Simulation summary

| Formula | Space group | System | Theory | Result |
|---|---|---|---|---|
| HfTi2C3 | P-3m1 | at p = 10 GPa | r²SCAN | electronic density of states near the Fermi level (within about 0.4 eV) 0.118 states/eV per atom |
| Ca2SeH2 | I4/mmm | - | DD-RSH-CAM | computed smallest direct gap 3.949 eV |